* GdSb$_{8}$(BF$_{3}$)$_{2}$(BF$_{4}$)$_{5}$F$_{38}$(11$\bar{1}$) (No. 8): r²SCAN+rVV10 (remark: perhaps lowered by a distortion) surface energy σ 0.18 J/m2
* SrSc$_{8}$Mg$_{23}$(111) (No. 123): r²SCAN surface energy σ 0.93 J/m2